Calculated properties

crystal; symmetry; method; result
LaMgNSe; P3m1; r2SCAN; "dh 0.4 pC/N; lowest principal piezoelectric d coefficient (E ∥ polar axis) -2.0 pC/N; highest piezoelectric charge constant in shear 8.7 pC/N; largest squared coupling factor of the thickness-shear mode 1.8 %"
Na₄Al₃Ti₃O₁₂Cl; P-43n; r2SCAN; "dh 0.0 pC/N; highest piezoelectric charge constant in shear 5.1 pC/N; largest squared coupling factor of the thickness-shear mode 1.4 %"
MgScAl3SiN6; P21; r2SCAN; "dh 2.7 pC/N; lowest principal piezoelectric d coefficient (E ∥ polar axis) -4.8 pC/N; highest piezoelectric charge constant in shear 12.9 pC/N; largest squared coupling factor of the thickness-shear mode 14.1 %"
MgAlSiN3; Cc; r2SCAN; "dh 1.5 pC/N; highest piezoelectric charge constant in shear 8.8 pC/N; largest squared coupling factor of the thickness-shear mode 10.1 %"
NaCaTi2VSiO10; C2; r2SCAN; "dh 25.7 pC/N; highest piezoelectric charge constant in shear 42.0 pC/N; largest squared coupling factor of the thickness-shear mode 18.2 %"
beta-B2O3; Cmc21; r2SCAN; "dh 0.4 pC/N; lowest principal piezoelectric d coefficient (E ∥ polar axis) -1.6 pC/N; highest piezoelectric charge constant in shear 4.3 pC/N; largest squared coupling factor of the thickness-shear mode 5.8 %"
Li2CdBr4; Pmn21; r²SCAN+rVV10; "dh 0.6 pC/N; lowest principal piezoelectric d coefficient (E ∥ polar axis) -14.5 pC/N; highest piezoelectric charge constant in shear 31.3 pC/N; largest squared coupling factor of the thickness-shear mode 12.0 %"
KI₂O₅F; P2₁; r²SCAN+rVV10; "dh 18.4 pC/N; lowest principal piezoelectric d coefficient (E ∥ polar axis) -7.4 pC/N; highest piezoelectric charge constant in shear 49.4 pC/N; largest squared coupling factor of the thickness-shear mode 31.3 %"
hexagonal potassium germanium fluoride; P6₃mc; r2SCAN; "dh 4.1 pC/N; lowest principal piezoelectric d coefficient (E ∥ polar axis) 1.2 pC/N; highest piezoelectric charge constant in shear 2.4 pC/N; largest squared coupling factor of the thickness-shear mode 0.2 %"
SeO₂ (selenious anhydride); Ama2; r2SCAN; "dh 34.5 pC/N; highest piezoelectric charge constant in shear 156.5 pC/N; largest squared coupling factor of the thickness-shear mode 46.7 %"
Li₂MgTiO₄; I-4; r2SCAN; "dh 0.0 pC/N; highest piezoelectric charge constant in shear 7.1 pC/N; largest squared coupling factor of the thickness-shear mode 3.4 %"
NaTbW₂O₈; P1; r2SCAN; "dh 3.1 pC/N; highest piezoelectric charge constant in shear 6.2 pC/N; largest squared coupling factor of the thickness-shear mode 2.9 %"
MoO₃ (molybdic anhydride); Pc; r2SCAN; "dh 14.7 pC/N; highest piezoelectric charge constant in shear 378.0 pC/N; largest squared coupling factor of the thickness-shear mode 83.9 %"
Ca₂ScNbO₆; R3; r2SCAN; "dh 11.7 pC/N; lowest principal piezoelectric d coefficient (E ∥ polar axis) -3.2 pC/N; highest piezoelectric charge constant in shear 19.1 pC/N; largest squared coupling factor of the thickness-shear mode 10.2 %"
V₂O₅ (divanadium pentoxide); Cc; r2SCAN; "dh 30.0 pC/N; highest piezoelectric charge constant in shear 31.3 pC/N; largest squared coupling factor of the thickness-shear mode 11.4 %"
RbTaOCl₄; P4; r²SCAN+rVV10; "dh 15.8 pC/N; lowest principal piezoelectric d coefficient (E ∥ polar axis) -6.6 pC/N; highest piezoelectric charge constant in shear 27.3 pC/N; largest squared coupling factor of the thickness-shear mode 10.4 %"
Ba₃SnS₄; R3m; r2SCAN; "dh 12.0 pC/N; lowest principal piezoelectric d coefficient (E ∥ polar axis) -10.8 pC/N; highest piezoelectric charge constant in shear 36.4 pC/N; largest squared coupling factor of the thickness-shear mode 9.4 %"
BaNbSbO₆; Pc; r2SCAN; "dh 20.7 pC/N; highest piezoelectric charge constant in shear 45.8 pC/N; largest squared coupling factor of the thickness-shear mode 12.8 %"
BaGaO(BO₃); P3; r2SCAN; "dh 37.7 pC/N; lowest principal piezoelectric d coefficient (E ∥ polar axis) -6.6 pC/N; highest piezoelectric charge constant in shear 46.7 pC/N; largest squared coupling factor of the thickness-shear mode 27.8 %"
wurtz-stannite Li₂CdSiS₄; -; r2SCAN; "dh 0.8 pC/N; lowest principal piezoelectric d coefficient (E ∥ polar axis) -5.5 pC/N; highest piezoelectric charge constant in shear 11.6 pC/N; largest squared coupling factor of the thickness-shear mode 4.3 %"
ordered Cs₀.₂Na₀.₄Li₀.₄Cl; Amm2; r2SCAN; "dh 12.5 pC/N; lowest principal piezoelectric d coefficient (E ∥ polar axis) -18.1 pC/N; highest piezoelectric charge constant in shear 43.0 pC/N; largest squared coupling factor of the thickness-shear mode 17.2 %"
BaYIO₆; P312; r2SCAN; "dh 0.0 pC/N; highest piezoelectric charge constant in shear 11.7 pC/N; largest squared coupling factor of the thickness-shear mode 4.3 %"
Li₂ZnCl₄ (lithium zinc chloride); Pmn2₁; r²SCAN+rVV10; "dh 0.7 pC/N; lowest principal piezoelectric d coefficient (E ∥ polar axis) -11.8 pC/N; highest piezoelectric charge constant in shear 24.0 pC/N; largest squared coupling factor of the thickness-shear mode 10.7 %"
Li₅H₄F; R3m; r2SCAN; "dh 3.1 pC/N; lowest principal piezoelectric d coefficient (E ∥ polar axis) -11.2 pC/N; highest piezoelectric charge constant in shear 30.9 pC/N; largest squared coupling factor of the thickness-shear mode 24.3 %"
Hf₃GeO₈; P1; r2SCAN; "dh 3.3 pC/N; highest piezoelectric charge constant in shear 20.5 pC/N; largest squared coupling factor of the thickness-shear mode 13.4 %"
Li₂MgBr₄; Pmn2₁; r2SCAN; "dh 0.9 pC/N; lowest principal piezoelectric d coefficient (E ∥ polar axis) -10.3 pC/N; highest piezoelectric charge constant in shear 23.8 pC/N; largest squared coupling factor of the thickness-shear mode 8.5 %"
NaH (sodium hydride); F-43m; r2SCAN; "dh 0.0 pC/N; highest piezoelectric charge constant in shear 27.8 pC/N; largest squared coupling factor of the thickness-shear mode 17.4 %"
NaOH; Cm; r2SCAN; "dh 11.5 pC/N; highest piezoelectric charge constant in shear 25.8 pC/N; largest squared coupling factor of the thickness-shear mode 15.5 %"
SrBe₃O₄; P-62c; r2SCAN; "dh 0.0 pC/N; highest piezoelectric charge constant in shear 0.8 pC/N; largest squared coupling factor of the thickness-shear mode 0.1 %"
Li₃SbS₄ (lithium tetrathioantimonate); Pmn2₁; r2SCAN; "dh 0.8 pC/N; lowest principal piezoelectric d coefficient (E ∥ polar axis) -4.2 pC/N; highest piezoelectric charge constant in shear 10.7 pC/N; largest squared coupling factor of the thickness-shear mode 3.3 %"
ordered Rb₀.₅Li₀.₅F; I-42d; r2SCAN; "dh 0.0 pC/N; highest piezoelectric charge constant in shear 106.6 pC/N; largest squared coupling factor of the thickness-shear mode 30.3 %"
RbVB₂O₆; Cc; r2SCAN; "dh 11.1 pC/N; highest piezoelectric charge constant in shear 22.8 pC/N; largest squared coupling factor of the thickness-shear mode 8.2 %"